{"compound": "BaIr4In2Sn4", "space_group": "I-42m", "method": "r2SCAN", "dE_g/dP [meV/GPa]": -0.4, "calculated ∂Eg/∂(ln V) [eV]": 0.04, "calculated direct-gap volume deformation potential aV [eV]": -0.36, "inverse volume compressibility [GPa]": 121}
{"compound": "Mg2ZnIrO6", "space_group": "R3", "method": "r2SCAN", "dE_g/dP [meV/GPa]": -4.7, "calculated ∂Eg/∂(ln V) [eV]": 0.68, "calculated direct-gap volume deformation potential aV [eV]": 1.56, "fractional change in magnetic moment per fractional change in volume": 0.26, "inverse volume compressibility [GPa]": 146}